DFT results

We ran B1WC on trigonal Mg5HgS4Se2 [No. 156] (-1.5% biaxial strain in the (11-20) plane) and found that its calculated minimum direct band gap is 2.188 eV and its median optical excitation energy is 7.495 eV. When tetragonal Ga2CS [No. 122] is calculated with DFT (PBEsol), the Debye temperature ΘD from the average sound velocity is 488.9 K. We ran DFT (PBEsol) on tetragonal RuAl2 [No. 139] (+1% uniaxial strain along [001], other dimensions held) and found that its energy difference ΔE with respect to the unstrained lattice is 1.116 meV atom⁻¹ and its uniaxial tensile stress (negative in compression) is 2.725 GPa. When Ti2Pd7 [C2/m] is calculated with MACE-MPA-0 (machine-learned potential), the bulk modulus B is 149 GPa.